Simulation summary

r²SCAN predicts that Cl substituting for W at the tetragonal WSi2(110)/N-terminated TiN(111) coincidence interface (one solute atom per 0.71 nm², with TiN strained 1.2% and 0.4% to fit a 4:9 surface-cell match at 0.2° rotation) (remark: not checked against measurements; an idealized interface, with no sites tried inside the TiN) has a free-surface segregation energy from a substitutional site in bulk WSi2 (negative if bound), solute on the WSi2 fracture surface of -10.97 eV. r²SCAN predicts that S substituting for W at the coincidence interface of tetragonal WSi2(110) with Si-terminated 3C-SiC(111) (one solute atom per 0.71 nm², matched at 4:9 surface cells, rotated by 0.2°, SiC strained by -1.7% and -2.5%) (remark: not checked against measurements; an idealized interface, with no sites tried inside the SiC; includes a transfer of charge that parted faces wouldn't have) has an energy change on moving a substitutional solute atom from bulk WSi2 to the SiC fracture surface of -6.94 eV.